## amorphous InGaZnO₄, O atom (of a hydroxyl; neighbours Ga at 1.87 Å (which has 5 O), In at 2.10 Å (6 O); H at 0.995 Å; 1.0 Å from the defect) at interstitial H (charge +1; as a hydroxyl; nearest metals Ga at 2.3 Å, In at 2.6 Å, Ga at 2.6 Å, Zn at 2.7 Å and Ga at 2.9 Å)
LAK on r²SCAN geometries results
remark: such values missed their lab check; a learned potential made the glass
¹⁷O quadrupolar coupling constant C_Q: 5.90 MHz
η (EFG): 0.78